At the r²SCAN+rVV10 level, a surface Zn atom (bonded to 3 O, and to Cl of the adsorbate; 1.7 Å below the adsorbate-free surface's top heavy atom) beside intact adsorbed Si2Cl6 on pristine am-InGaZnO4 surface (surface coverage 0.86 nm⁻²) (remark: one small patch, and a learned potential made the glass; at best metastable, as a reacted form is lower) shows a Zn-O bond length (min) of 1.90 Å, a d_max(Zn–O) of 2.02 Å and a bond length between surface Zn and adsorbate Cl of 2.41 Å.